Calculated properties

Hf1 N6 Ta3 (space group Ia-3); r2SCAN; calculated E_g: 0.00 eV
Hg12 Mg3 Se16 V1 (space group R3m); HSE06; calculated E_g: 0.00 eV
Ag5 Ba2 La1 Se6 (space group C2/m); HSE06; calculated E_g: 1.96 eV
As3 H1 O6 (space group P2_1/c); HSE06; calculated E_g: 5.47 eV
GeS2 (space group C2/c); HSE06; calculated E_g: 2.84 eV [experiment: GeS2 (phase not stated): band gap = 3.4 eV]
S4 Se1 Zn5 (space group I-4m2); r2SCAN+rVV10; calculated E_g: 2.43 eV
mercury indium sulfide thiospinel; DD-RSH-CAM with spin-orbit coupling; calculated E_g: 1.67 eV [experiment: band gap = 2.0 eV (spinel)]
palladium(II) selenide (space group P4_2/m); HSE06; calculated E_g: 0.26 eV [experiment: band gap = 0.2 eV (B34, polycrystal, thermal gap, n-type)]
Cu2 Sc1 Te3 (space group C2/m); r2SCAN; calculated E_g: 0.00 eV
olivine-type cadmium orthogermanate (space group Pnma); HSE06; calculated E_g: 2.82 eV [experiment: band gap = 3.15 eV (indirect)]
Ag1 Ga1 Mg1 Se3 (space group C222_1); HSE06; calculated E_g: 2.01 eV
LaMnN2 (space group I-42d); r2SCAN; calculated E_g: 0.00 eV